As2CdCuP2Sr4 in Pm was studied in r²SCAN, where its mean Cu-site bond distance (CN = 3) equals 2.378 Å.